First-principles data

[PBE0-D3(BJ)//ωB97X-D3(BJ)] gaseous SnMe3(SMe), name: (methanethiolato)trimethyltin (remark: not checked against measurements): vertical IP = 8.20 eV, ionization energy (adiabatic) = 7.92 eV
[r²SCAN-D4//ωB97X-D3(BJ)] gaseous Se(NH2)(OiPr), name: amido(isopropoxo)selenium (remark: not checked against measurements): vertical IP = 8.40 eV, adiabatic electron affinity E_ea = 0.55 eV, vertical detachment energy of the anion = 2.06 eV
[r²SCAN-D4//ωB97X-D3(BJ)] gaseous WF6(NHMe2), name: (dimethylamine)hexafluorotungsten (remark: not checked against measurements): vertical IP = 11.28 eV, IE_ad (cation made up of loosely associated fragments) = 8.34 eV, vertical EA = 1.18 eV, EA_ad (anion is a loosely bound fragment complex) = 2.24 eV, VDE of the anionic complex of weakly interacting fragments = 3.22 eV
[ωB97M-V//ωB97X-D3(BJ)] gaseous AlMe(SH), name: methyl(sulfanyl)aluminium (remark: not checked against measurements): vertical IP = 7.40 eV, ionization energy (adiabatic) = 6.55 eV, vertical EA = 1.09 eV, adiabatic electron affinity E_ea = 1.49 eV, vertical detachment energy of the anion = 1.76 eV
[r²SCAN-D4//ωB97X-D3(BJ)] gaseous PtOBr2, name: dibromooxoplatinum (remark: not checked against measurements; a ground state's spin is unsure; lacks the spin-orbit correction): vertical IP = 9.66 eV
[PBE0-D3(BJ)//ωB97X-D3(BJ)] gaseous Mo(CF3)F5, name: pentafluoro(trifluoromethyl)molybdenum (remark: not checked against measurements): vertical IP = 11.94 eV, AIE (cation rearranges) = 8.29 eV, vertical EA = 3.42 eV, adiabatic electron affinity E_ea = 4.16 eV, vertical detachment energy of the anion = 4.99 eV
[ωB97M-V//ωB97X-D3(BJ)] gaseous CF3CH2CHF2, name: 1,1,1,3,3-pentafluoropropane (remark: unsure, as CCSD(T) disagrees): vertical IP = 12.94 eV
[CCSD(T)//ωB97X-D3(BJ)] gaseous InMe2Br, name: bromodimethylindium (remark: not checked against measurements): vertical IP = 9.55 eV, ionization energy (adiabatic) = 8.90 eV, adiabatic electron affinity E_ea = 0.92 eV, vertical detachment energy of the anion = 1.80 eV
[PBE0-D3(BJ)//ωB97X-D3(BJ)] gaseous AsH(tBu), name: (tert-butyl)hydridoarsenic (remark: not checked against measurements): vertical IP = 8.32 eV, AIE (cation rearranges) = 7.62 eV, vertical EA = 0.93 eV, adiabatic electron affinity E_ea = 1.01 eV, vertical detachment energy of the anion = 1.02 eV
[B2GP-PLYP-D3(BJ)//ωB97X-D3(BJ)] gaseous PdF3, name: palladium trifluoride (remark: not checked against measurements; the double hybrid and the other functionals disagree; spin-contaminated; an electronic state is unsure): vertical IP = 13.63 eV
[ωB97M-V//ωB97X-D3(BJ)] gaseous C2HCl3, name: trichloroethylene: vertical IP = 9.49 eV, ionization energy (adiabatic) = 9.20 eV, adiabatic electron affinity E_ea = 0.43 eV
[B2GP-PLYP-D3(BJ)//ωB97X-D3(BJ)] gaseous ZnCl(OCH2CF3), name: chloro(2,2,2-trifluoroethoxo)zinc (remark: not checked against measurements): vertical IP = 10.83 eV, ionization energy (adiabatic) = 10.37 eV, adiabatic electron affinity E_ea = 1.10 eV, vertical detachment energy of the anion = 2.62 eV
[ωB97M-V//ωB97X-D3(BJ)] gaseous IrCp(CO)(PMe3), name: carbonyl(cyclopentadienyl)(trimethylphosphine)iridium (remark: not checked against measurements): vertical IP = 6.58 eV, ionization energy (adiabatic) = 6.25 eV
[B2GP-PLYP-D3(BJ)//ωB97X-D3(BJ)] gaseous SrH, name: strontium monohydride (remark: not checked against measurements): vertical IP = 5.32 eV, ionization energy (adiabatic) = 5.28 eV, vertical EA = 0.76 eV, adiabatic electron affinity E_ea = 0.79 eV, vertical detachment energy of the anion = 0.82 eV
[CCSD(T)//ωB97X-D3(BJ)] gaseous SiMeEt, name: ethyl(methyl)silicon (remark: not checked against measurements): vertical IP = 8.19 eV, ionization energy (adiabatic) = 7.74 eV, vertical EA = 0.35 eV, vertical detachment energy of the anion = 0.55 eV
[r²SCAN-D4//ωB97X-D3(BJ)] gaseous SiMeCl3, name: trichloro(methyl)silane (remark: not checked against measurements): vertical IP = 10.87 eV, ionization energy (adiabatic) = 10.43 eV, vertical detachment energy of the anion = 2.52 eV